Simulation summary

With r2SCAN meta-GGA, we obtain for Ti2RhCu2Ge2Si2 (Cmcm) a density of 6.85 g/cm^3, an energy relative to competing phases of 159 meV per atom, an E_coh per atom of 4.79 eV atom⁻¹ and a density of states at the Fermi energy of 0.44 per eV per atom. With r2SCAN meta-GGA, we obtain for Sr4TaP (F-43m) a density of 4.40 g/cm^3, an energy relative to competing phases of 283 meV per atom, an E_coh per atom of 3.34 eV atom⁻¹ and a density of states at the Fermi energy of 0.34 per eV per atom. With r2SCAN meta-GGA, we obtain for Co2Rh (Pnma) a density of 10.22 g/cm^3, an energy relative to competing phases of 30 meV per atom, an E_coh per atom of 4.96 eV atom⁻¹ and a density of states at the Fermi energy of 0.74 per eV per atom. With r2SCAN meta-GGA, we obtain for SrYGaTe4 (Pnma) a density of 4.86 g/cm^3, an energy relative to competing phases of 64 meV per atom and an E_coh per atom of 3.83 eV atom⁻¹. Calculations on GaNb3N6 (P1) (no spin) with r2SCAN meta-GGA yield a density of 5.73 g/cm^3 and an E_coh per atom of 5.98 eV atom⁻¹. Calculations on Zr3C (R3m) with r2SCAN meta-GGA yield a density of 6.22 g/cm^3, an energy relative to competing phases of 21 meV per atom, an E_coh per atom of 6.71 eV atom⁻¹ and a density of states at the Fermi energy of 0.42 per eV per atom. With r²SCAN+U, we obtain for LiCr2O4 (Fd-3m) a density of 4.21 g/cm^3, an energy relative to competing phases of 30 meV per atom and a density of states at the Fermi energy of 0.59 per eV per atom. Calculations on Mn2TiSe4 (Cmmm) with r2SCAN meta-GGA yield a density of 5.17 g/cm^3, an energy relative to competing phases of 49 meV per atom and an E_coh per atom of 4.08 eV atom⁻¹.